1. Cu2In2SeS3 (C2): DFT-r2SCAN Cu root mean square displacement (1D RMSD) at 298 K 0.132 Å, In root mean square displacement (1D RMSD) at 298 K 0.105 Å, Se root mean square displacement (1D RMSD) at 298 K 0.100 Å, S root mean square displacement (1D RMSD) at 298 K 0.100 Å
2. Ag₅In₂Cl₁₂ (C2/m, #12): r2SCAN+rVV10 Ag root mean square displacement (1D RMSD) at 298 K 0.192 Å, In root mean square displacement (1D RMSD) at 298 K 0.145 Å, Cl root mean square displacement (1D RMSD) at 298 K 0.167 Å
3. Lu2GeO5 (Pnma): DFT-r2SCAN Lu root mean square displacement (1D RMSD) at 298 K 0.062 Å, Ge root mean square displacement (1D RMSD) at 298 K 0.056 Å, O root mean square displacement (1D RMSD) at 298 K 0.074 Å
4. SrCaZnSbP (Cmc2₁, #36): r2SCAN+rVV10 Sr root mean square displacement (1D RMSD) at 298 K 0.103 Å, Ca root mean square displacement (1D RMSD) at 298 K 0.118 Å, Zn root mean square displacement (1D RMSD) at 298 K 0.118 Å, Sb root mean square displacement (1D RMSD) at 298 K 0.099 Å, P root mean square displacement (1D RMSD) at 298 K 0.095 Å
5. ZrCoGa (P-62m, #189): DFT-r2SCAN Zr root mean square displacement (1D RMSD) at 298 K 0.069 Å, Co root mean square displacement (1D RMSD) at 298 K 0.072 Å, Ga root mean square displacement (1D RMSD) at 298 K 0.075 Å
6. CdZnO2 (P-4m2): DFT-r2SCAN Cd root mean square displacement (1D RMSD) at 298 K 0.112 Å, Zn root mean square displacement (1D RMSD) at 298 K 0.104 Å, O root mean square displacement (1D RMSD) at 298 K 0.105 Å
7. In₆WO₁₂ (R-3, #148): DFT-r2SCAN In root mean square displacement (1D RMSD) at 298 K 0.071 Å, W root mean square displacement (1D RMSD) at 298 K 0.059 Å, O root mean square displacement (1D RMSD) at 298 K 0.084 Å
8. K₂CuVS₄ (Fddd, #70): r2SCAN+rVV10 K root mean square displacement (1D RMSD) at 298 K 0.155 Å, Cu root mean square displacement (1D RMSD) at 298 K 0.132 Å, V root mean square displacement (1D RMSD) at 298 K 0.104 Å, S root mean square displacement (1D RMSD) at 298 K 0.130 Å
9. BiAsO4 (I41/a): DFT-r2SCAN Bi root mean square displacement (1D RMSD) at 298 K 0.091 Å, As root mean square displacement (1D RMSD) at 298 K 0.067 Å, O root mean square displacement (1D RMSD) at 298 K 0.091 Å
10. Sr₂B₂O₅ (P2₁/c, #14): DFT-r2SCAN Sr root mean square displacement (1D RMSD) at 298 K 0.088 Å, B root mean square displacement (1D RMSD) at 298 K 0.087 Å, O root mean square displacement (1D RMSD) at 298 K 0.104 Å
11. LaAgSe₂ (P2₁/c, #14): r2SCAN+rVV10 Ag root mean square displacement (1D RMSD) at 298 K 0.134 Å, La root mean square displacement (1D RMSD) at 298 K 0.097 Å, Se root mean square displacement (1D RMSD) at 298 K 0.101 Å
12. KCu(CO₃)F (Pmc2₁, #26): DFT-r2SCAN K root mean square displacement (1D RMSD) at 298 K 0.127 Å, Cu root mean square displacement (1D RMSD) at 298 K 0.096 Å, C root mean square displacement (1D RMSD) at 298 K 0.097 Å, O root mean square displacement (1D RMSD) at 298 K 0.118 Å, F root mean square displacement (1D RMSD) at 298 K 0.146 Å
13. Ag₃Zn₄F₁₂ (Im-3, #204): DFT-r2SCAN Ag root mean square displacement (1D RMSD) at 298 K 0.122 Å, Zn root mean square displacement (1D RMSD) at 298 K 0.089 Å, F root mean square displacement (1D RMSD) at 298 K 0.126 Å
14. Ba2Cu2HfS5 (C2/m): DFT-r2SCAN Ba root mean square displacement (1D RMSD) at 298 K 0.107 Å, Cu root mean square displacement (1D RMSD) at 298 K 0.116 Å, Hf root mean square displacement (1D RMSD) at 298 K 0.093 Å, S root mean square displacement (1D RMSD) at 298 K 0.092 Å
15. tetragonal YOCl: DFT-r2SCAN Y root mean square displacement (1D RMSD) at 298 K 0.078 Å, O root mean square displacement (1D RMSD) at 298 K 0.082 Å, Cl root mean square displacement (1D RMSD) at 298 K 0.114 Å
16. CoGaCrO₄ (P4₁22, #91): r2SCAN+U Co root mean square displacement (1D RMSD) at 298 K 0.067 Å, Ga root mean square displacement (1D RMSD) at 298 K 0.061 Å, Cr root mean square displacement (1D RMSD) at 298 K 0.056 Å, O root mean square displacement (1D RMSD) at 298 K 0.067 Å